Computed values

[r²SCAN+rVV10] amorphous Hf-Sr-Ba-Si-O (cation ratio Hf:Sr:Ba:Si = 50:27:18:5) (remark: a learned potential made the glass): density = 6.744 g/cm³, Young's modulus = 82.5 GPa, mean coordination of the cations = 6.16, mean bond length = 2.353 Å, formation energy = -3.51 eV/atom
[r²SCAN+rVV10] amorphous Ti-Zr-La-O (cation ratio Ti:Zr:La = 35:33:32) (remark: a learned potential made the glass): density = 5.279 g/cm³, Young's modulus = 106 GPa, mean coordination of the cations = 6.45, mean bond length = 2.217 Å, formation energy = -3.61 eV/atom
[r²SCAN+rVV10] amorphous Sr-Ta-Y-Al-O (cation ratio Sr:Ta:Y:Al = 42:38:13:7) (remark: a learned potential made the glass): density = 5.945 g/cm³, Young's modulus = 70.2 GPa, mean coordination of the cations = 6.14, mean bond length = 2.292 Å, formation energy = -3.31 eV/atom
[r²SCAN+rVV10] amorphous indium-germanium-tellurium (14 at.% In, 22 at.% Ge and 64 at.% Te) (remark: a learned potential made the glass): density = 5.595 g/cm³, Young's modulus = 24.4 GPa, mean coordination = 2.95, mean bond length = 2.773 Å, formation energy = -0.0731 eV/atom
[r²SCAN+rVV10] amorphous IGTO (In:Ga:Sn = 47:30:23) (remark: a learned potential made the glass): density = 6.417 g/cm³, Young's modulus = 121 GPa, mean coordination of the cations = 5.40, mean bond length = 2.068 Å, formation energy = -1.84 eV/atom
[r²SCAN+rVV10] amorphous Ga/La-doped Ta2O5 (13 cation % Ga and 9 cation % La) (remark: a learned potential made the glass): density = 7.248 g/cm³, Young's modulus = 84.4 GPa, mean coordination of the cations = 5.66, mean bond length = 2.015 Å, formation energy = -2.99 eV/atom
[r²SCAN+rVV10] amorphous germanium-silicon-arsenic-selenium (30 at.% Ge, 12 at.% Si, 28 at.% As and 30 at.% Se) (remark: a learned potential made the glass): density = 4.504 g/cm³, Young's modulus = 34.4 GPa, mean coordination = 3.13, mean bond length = 2.443 Å, formation energy = -0.0516 eV/atom
[r²SCAN+rVV10] amorphous Hf15.2Zr14La9.8O36.6N24.4 (remark: a learned potential made the glass): density = 7.294 g/cm³, Young's modulus = 130 GPa, mean coordination of the cations = 5.99, mean bond length = 2.245 Å, formation energy = -2.88 eV/atom
[r²SCAN+rVV10] amorphous Al43Y33Hf24 oxide (remark: a learned potential made the glass): density = 5.598 g/cm³, Young's modulus = 135 GPa, mean coordination of the cations = 5.65, mean bond length = 2.088 Å, formation energy = -3.58 eV/atom
[r²SCAN+rVV10] amorphous Hf19.3Ba9.3Si7Zr3.1O47.8N13.5 (remark: a learned potential made the glass): density = 6.894 g/cm³, Young's modulus = 95.0 GPa, mean coordination of the cations = 5.91, mean bond length = 2.277 Å, formation energy = -3.04 eV/atom
[r²SCAN+rVV10] amorphous Sn-Al-In-O (cation ratio Sn:Al:In = 40:33:27) (remark: a learned potential made the glass): density = 5.846 g/cm³, Young's modulus = 134 GPa, mean coordination of the cations = 5.46, mean bond length = 2.023 Å, formation energy = -2.22 eV/atom
[r²SCAN+rVV10] amorphous In-Zn-Ga-Sn-O (cation ratio In:Zn:Ga:Sn = 36:28:20:16) (remark: a learned potential made the glass): density = 6.239 g/cm³, Young's modulus = 105 GPa, mean coordination of the cations = 5.02, mean bond length = 2.047 Å, formation energy = -1.77 eV/atom